Computed values

formula  system  functional  remark  result
interstitial H near the Al2O3/Si(001) interface  0.2 Å into the amorphous Al2O3 from interface 1, the upper (001) face of Si against Al2O3, bonded to 1 O at charge +1, bonded to 1 Si at charge -1, Fermi level at the VBM of Si, against H2 molecules  r²SCAN  one site in one model; includes a wider rearrangement of the stack; not converged with the cell's size; its depth differs with its charge; not checked against measurements  formation energy (charge +1) 0.15 eV
substrate-free (100) slab of 6 cation planes cut from body-centered tetragonal ZnO (space group P42/mnm)  indexing cell 5.5 × 5.5 × 3.3 Å, surface cell 2×1, H2O coverage per face: 2 per 36 Å²  r2SCAN+rVV10  not checked against measurements  energy relative to the bulk wurtzite (P63mc) phase and free H2O at 0 K 63.4 meV per cation; energy of the crystal that it was cut from relative to the bulk wurtzite (P63mc) phase 76.7 meV per cation